Formula, Symmetry, Case, Functional, Total spin moment per cell [μB], Largest local spin magnetic moment μ_spin [μB]
Sc2Bi3SbTe9, "Cm, no. 8", "Zr_Bi (site 1 of 3), 16.7% Zr", mBEEF, 1, 0.603
SrGa2B2O7, Cmcm, "neutral Ga vacancy, 48-atom cell", PBEsol+D3(BJ), 3, 0.793